Computed values

- Sc4Mg (I4/mmm): r2SCAN+rVV10 E_f 0.01 eV atom⁻¹
- Ti5NbC3 (C2/m): DFT-r2SCAN E_f -0.70 eV atom⁻¹
- Ti16Fe15Ge (Fm-3m): DFT-r2SCAN E_f -0.24 eV atom⁻¹
- Co12Al36Cl (Cm), no spin: DFT-r2SCAN E_f -0.33 eV atom⁻¹